Calculations on orthorhombic PdIrSi (Pnma) with r²SCAN yield a Fermi-level density of states of 0.53 per eV per atom.
With r2SCAN+rVV10, we obtain for Sc3In2Se6 (C2/m) a Fermi-level density of states of 0.30 per eV per atom.
With r²SCAN, we obtain for rhombohedral FeTa3Zr2 (R-3m) a Fermi-level density of states of 0.74 per eV per atom.
With r²SCAN, we obtain for tetragonal MoPr2C2 (P42/mnm) a Fermi-level density of states of 0.46 per eV per atom.